{"formula": "Si-Ge bond breaking by HF2⁻(aq) in SiGe modeled as a SiF3-GeH3 cluster", "case": "microsolvated by 3 extra waters, 1 mol/L etchant, associative route", "xc": "PBE0-D3(BJ)/SMD//B3LYP-D4", "remark": "this method missed its lab check; a structure keeps a stray imaginary mode", "Gibbs energy of the product complex relative to the separated reactants (25 °C) [kJ/mol]": -116.8}
{"formula": "the aqueous cleavage of the Si-Si bond of SiH2(OH)-SiH2SiH3 (a cluster model of silicon) by F⁻", "case": "3 further explicit waters, etchant at 1 mol/L, associative path", "xc": "r²SCAN-D4/SMD//B3LYP-D4", "remark": "this method missed its lab check", "Gibbs energy of the product complex relative to the separated reactants (25 °C) [kJ/mol]": -60.0}
{"formula": "H2SO4-aided aqueous reaction of water with the SiO2 model cluster Si(OSiH3)(OH)2-OSiH3 that breaks the Si–O bond", "case": "explicit solvation by 3 extra waters, 1 molar etchant in preassociated form, associative channel", "xc": "PBE0-D3(BJ)/SMD//B3LYP-D4", "remark": "this method missed its lab check", "Gibbs energy of the product complex relative to the separated reactants (25 °C) [kJ/mol]": 35.8}
{"formula": "hydrolysis of Si(OSiH3)(NH2)2-NHSiH3 (a SiON cluster model) at the Si-N bond by liquid water", "case": "model with 3 extra explicit waters, reacting associatively in pure water", "xc": "r²SCAN-D4/SMD//B3LYP-D4", "remark": "this method missed its lab check", "Gibbs energy of the product complex relative to the separated reactants (25 °C) [kJ/mol]": -44.9}